At the r2SCAN level, Al3 Cu1 Ge2 Sc3 (space group P-62m) shows an interband ε2 (3 eV) of 15 and an interband ε2 (5 eV) of 10.

According to r2SCAN, Ta2Ru3 (space group I4/mmm) has an interband ε2 (0.5 eV) of 54, an interband ε2 (0.75 eV) of 44, an interband ε2 (1 eV) of 38, an interband ε2 (1.25 eV) of 39, an interband ε2 (1.5 eV) of 30 and an interband ε2 (2 eV) of 27.